Simulation summary

According to binary-encounter-Bethe (BEB) theory on G0W0 levels//ωB97X-D3(BJ), gaseous GeCl2(NCMe) (name: (acetonitrile)dichlorogermanium) (remark: not checked against measurements) has a kiz (Maxwellian, Te = 2 eV) of 5.7e-16 m³/s, a kiz (Maxwellian, Te = 3 eV) of 4.5e-15 m³/s, a kiz (Maxwellian, Te = 5 eV) of 2.7e-14 m³/s and a kiz (Maxwellian, Te = 10 eV) of 1.3e-13 m³/s.

According to rev-vdW-DF2, an ordered monolayer of the aminosilane C15H33NSi (O-H* + R-SiMe2(NMe2) → O-SiMe2R* + HNMe2, R = undec-10-enyl) on fully OH-capped 4H-SiC(0001) surface, one OH per topmost Si (packing density 2.44 molecules/nm², 1 per supercell) (remark: this kind of calculation missed its lab check; on the hexagonally stacked one of this polytype's two terraces) has a film thickness from the topmost atom of the uncoated substrate to the topmost atom of the monolayer, ignoring hydrogen of 8.7 Å.

At the optB88-vdW//rev-vdW-DF2 level, HfF₂(ads) on HfN(100) with Hf/N termination (remark: the same calculation in rev-vdW-DF2 missed its lab check) shows a formation energy, ΔE_form, using solid Hf, HF gas and H₂ gas as references of -4.49 eV.

According to LDA, a bilayer of SnSSe (S-Sn-Se from the bottom) on ZrSe2 sliding from AbC AbC to AbC BcA stacking (sites lettered from the bottom, anions in capitals, strained to a common lattice) (remark: not checked against measurements; rough, as the gap is nearly or fully closed; the LDA lacks long-range dispersion) has an interlayer binding energy in AbC AbC stacking of 14.01 meV/Å².

At the PBEsol on r2SCAN geometries level, an excess Rb atom dissolved in porous OSG (SiCOH) at two methyl groups per three Si (charge state +1, averaged over cells) (remark: not checked against measurements; the glass is a bond-switching model) shows an activation barrier for moving 10 Å from the ground-state site of 0.56 eV.

According to HSE06 ΔSCF on r2SCAN+rVV10 geometries, a surface Zr atom (bonded to 6 O, and to F of the adsorbate; 1.5 Å below the adsorbate-free surface's top heavy atom; one of 2 alike) beside intact adsorbed WF6 on hydroxylated monoclinic ZrO₂(-111) surface (4.5 bridging OH/nm²) (adsorbate coverage of 0.75 per nm²) (remark: its lab check passed, but had no case like this; its calibration, in a metal, may not carry over; a bond of the surface opens; less sure for a transition metal in a compound) has a Zr 3d5/2 core ionization energy (relative to the vacuum level of the surface with no adsorbate, calibrated using one experimental peak) of 186.36 eV.

According to r2SCAN-D4//ωB97X-D3(BJ), the gas-phase reaction MoCp2 + Si(OH)2(OSiH3)2 → MoH(OSi(OH)(OSiH3)2)Cp2 (second reactant: a molecular model of a geminal silanol; surface modeled: silica) (remark: not checked against measurements) has a H(TS) − H(separated reactants) at 298 K on the triplet (S = 1) surface of 50.5 kJ/mol.

According to RPBE on r2SCAN geometries, Cr on Zr's site at the coherent twin boundary through the cations on (111) in ZrN (Fm-3m) (remark: not checked against measurements) has an E_seg at the site nearest the fault plane, negative for binding of 0.285 eV and an E_seg at the most stable site near the fault, negative for binding of -0.034 eV.

At the HSE06 level, the Si–W complex (Si_Hf–W_Hf) in monoclinic hafnium(IV) oxide (charge -1, spin 1/2, about C1 symmetry, nucleus: W with 7 O at 2.04 to 2.18 Å, part of the defect and with the most spin) (remark: transition-metal guests' couplings missed their lab check; may be spin-contaminated; much of the isotropic part may be the PAW potential's error; the PAW potential made test molecules' isotropic parts too large; the orbital term is left out, and may be large; the isotropic part lacks core polarization; in a test radical the isotropic part was over 25% off the all-electron value) shows an A_iso(¹⁸³W) of -360 MHz.

According to B2GP-PLYP-D3(BJ)//ωB97X-D3(BJ), the gas-phase dissociative ionization e⁻ + Pt(C2Me2)(CO)2 → Pt(CO)2⁺ + MeC≡CMe + 2 e⁻ (C2Me2: 2-butyne) (remark: not checked against measurements) has a 0 K thermochemical limit for the reaction of 10.48 eV.

At the optB88-vdW//rev-vdW-DF2 level, PtF₆ (g) + 3 SiH₄ (g) = Pt (s) + 3 SiF₂ (g) + 6 H₂ (g) (remark: this method missed its lab check, putting depositions too far uphill) shows a ΔE_rxn (electronic) of -11.84 eV, a ΔG_rxn (200 °C, each gas at 1 bar) of -15.31 eV, a ΔG_rxn (300 °C, each gas at 1 bar) of -15.97 eV and a ΔG_rxn (400 °C, each gas at 1 bar) of -16.63 eV.

At the ωB97X-D3(BJ) level, the silyl-transfer reaction RuOF₄ + Si₂Cl₆ → RuO(SiCl₃)F₃ + SiCl₃F in the gas phase shows a length of the newly formed Si–F bond in the second product of 1.58 Å, a MBO of the newly formed Si–F bond in product 2 of 1.18 and a partial atomic charge of silicon in the second product (Hirshfeld method) of 0.42 e.